{"compound": "hydroxylated α-cristobalite SiO₂(101) with 4.9 single silanols per nm²", "system": "reaction O-SiMe3* + H2O → O-H* + SiMe3(OH) (inhibitor's displacement; following O-H* + SiMe3(NMe2) → O-SiMe3* + HNMe2; the grafted Si is bonded to one O of the surface), slab model with a 1.63 nm² lateral cell", "method": "transition-state theory on ωB97M-V//r²SCAN+rVV10 with a CCSD(T) cluster correction", "remark": "not checked against measurements", "log10 of the surface reaction rate constant in s⁻¹, starting from the adsorbed state, at 300 °C": -3.6, "log10 of the surface reaction rate constant in s⁻¹, starting from the adsorbed state, at 400 °C": -1.3}
{"compound": "otherwise uncovered silicon (001) surface with 2×1 periodicity", "system": "reaction Si2H5* → SiH2* + SiH3* (decomposition of an adsorbed fragment; the group's SiH3 moves to a surface Si atom that is three or more bonds from its site, and its Si atom bonds to a surface Si atom that is two bonds from its site) at the two atoms of one dimer (Si-Si2H5 and Si-H), slab model with a 2.36 nm² lateral cell", "method": "transition-state theory on r²SCAN+rVV10", "remark": "this method missed its lab check on barriers; a state with two lone dangling bonds may have a lower, spin-polarized form; other bonds change too", "log10 of the rate constant in s⁻¹ at 400 °C": 1.5, "log10 of the rate constant in s⁻¹ at 600 °C": 4.0, "log10 of the rate constant in s⁻¹ at 800 °C": 5.6, "log10 of the rate constant in s⁻¹ at 1000 °C": 6.7}
{"compound": "Si0.5Ge0.5(100)-(2×1), with one H on each dimer atom", "system": "etch step (*Si)2GeF2 + HF(g) + H2O(g) → (*Si)GeF3 + *SiH + H2O(g) (HF breaking the Ge-Si back bond, with H2O as the proton's relay; once the site has reacted with 1 HF), at a site where one Ge atom starts bonded to F at 1.74, F at 1.76, Si at 2.39, Si at 2.39 Å, 1.22 nm² cell", "method": "transition-state theory on r²SCAN+rVV10", "remark": "this method missed its lab check on barriers; a lower path may exist; one random arrangement of the alloy", "log10 of the surface reaction rate constant in s⁻¹ at 25 °C, from the adsorbed state": -16.7, "log10 of the surface reaction rate constant in s⁻¹ at 250 °C, from the adsorbed state": -4.4, "log10 of the surface reaction rate constant in s⁻¹ at 600 °C, from the adsorbed state": 2.1}